First-principles data

compound, system, functional, remark, P.E. w.r.t. the resting slab and a non-interacting projectile [eV]
"HfO2(-111) (monoclinic, fluorinated, 18.3 F/nm²)", "one impact of a neutral 15 eV Ar atom, incident along the normal, aimed at a point 0.1 Å from the middle of the widest gap between the top atoms, on a line that passes 1.73 Å from F 1.0 Å above the top and 1.85 Å from F 0.3 Å above the top, slab at 0 K, at the moment of the greatest force on the projectile", PBEsol on r2SCAN geometries, "not checked against measurements; one trajectory, not a mean", 10.25
uncovered Pt(111) substrate, "one impact of a neutral 6.8 eV Xe atom, incident axis tilted 30° from the surface normal, two top-layer Pt atoms 0.68 and 1.95 Å off axis, slab T = 0 K, at the time step of largest force on the projectile", RPBE on r2SCAN geometries, "not checked against measurements; one trajectory, not a mean", 4.98
(0001)-oriented graphite, "one impact of a neutral 14 eV Ar atom, incident axis tilted 60° from the surface normal, two top-layer C atoms 1.62 and 0.99 Å off axis, slab T = 0 K, at the time step of largest force on the projectile", r2SCAN+rVV10 on r2SCAN geometries, "not checked against measurements; one trajectory, not a mean", 2.34
uncovered W(100) substrate, "one impact of a neutral 25 eV He atom, incident along the normal, on a line that passes 0.19 Å from W 1.5 Å below the top and 0.21 Å from W 4.7 Å below the top, slab at 0 K, at the moment of the greatest force on the projectile", r2SCAN+rVV10 on r2SCAN geometries, "not checked against measurements; one trajectory, not a mean", 23.36
"bare Si(100), with buckled dimers (p(2×2))", "one impact of a neutral 25 eV He atom, incident along the normal, on a line that passes 1.79 Å from Si at the top and 0.84 Å from Si 1.4 Å below the top, slab at 0 K, at the moment of the greatest force on the projectile", HSE06 on r2SCAN geometries, "not checked against measurements; one trajectory, not a mean", 17.11
uncovered Cu(111) substrate, "one impact of a neutral 5 eV Cl atom, θ_i = 0° from the normal, aim point 0.1 Å off the topmost Cu, impact parameter b = 0.10 Å (top Cu) and 1.36 Å (Cu, 2.1 Å deep), T_slab = 0 K, at peak projectile force F_max", r2SCAN, "not checked against measurements; one trajectory, not a mean", 2.65
ML MoS2, "one impact of a neutral 25 eV Ar atom, incident along the normal, on a line that passes 1.44 Å from S at the top and 1.89 Å from S at the top, slab at 0 K, at the moment of the greatest force on the projectile", RPBE on r2SCAN geometries, "not checked against measurements; one trajectory, not a mean", 10.64
amorphous SiO2 surface with a free OH density of 1.4 nm⁻², "one impact of a neutral 25 eV Ar atom, incident along the normal, on a line that passes 1.52 Å from O 3.6 Å below the top and 1.12 Å from O 6.3 Å below the top, slab at 0 K, at the moment of the greatest force on the projectile", PBEsol on r2SCAN geometries, "not checked against measurements; one trajectory, not a mean; a learned potential made the glass", 14.29